Simulation summary

* Sr3BiN (Pm-3m), (110) surface, ending in half a plane of Sr over SrBiN, from the bulk band edges: HSE06 (remark: The ionisation energy lies outside the usual range, so it may be wrong) E_vac − E_CBM 0.84 eV
* ordered BaHf₀.₁₂₅Ti₀.₈₇₅O₃ (I4mm), (110) surface, top layer half a layer of O, then Ba₄Ti₄O₄, from the bulk band edges: r2SCAN E_vac − E_CBM 3.02 eV
* Lu2Si2O7 (P43212), (101) surface, ending in O over O, from the bulk band edges: r2SCAN E_vac − E_CBM 1.75 eV
* ferroelectric monobasic potassium phosphate, (100) surface, top layer O, then HO, from the bulk band edges: HSE06 E_vac − E_CBM 1.21 eV